DFT results

[GGA-PBEsol] monoclinic NaLiGe2Ta2O10 (space group C2, monoclinic): average nearest-neighbor distance around Na (CN = 7) = 2.571 angstrom, average nearest-neighbor distance around Li (CN = 7) = 2.479 angstrom